First-principles data

formula	symmetry	system	theory	remark	equilibrium activation energy for diffusion by the Ir vacancy mechanism, relative to its most stable site (Ir-rich limit) [eV]	equilibrium activation energy for diffusion by the Ir vacancy mechanism, relative to its most stable site (Si-rich limit) [eV]
iridium monosilicide	Pnma, no. 62	dissolved Ta, chemical-potential range limited by precipitation of the pure elements or by vacancies forming spontaneously, without other compounds as competing phases	PBEsol on r²SCAN geometries	the same calculation in r2SCAN missed its lab check; this route is in doubt	5.71	3.47